Computed values

compound, symmetry, system, theory, ΔE_sub [eV]
In3Mg2Ni3, P6_3/mcm, "Cd replacing In (CdIn), 1 out of 12", PET-OMat-S (machine-learned potential), 0.3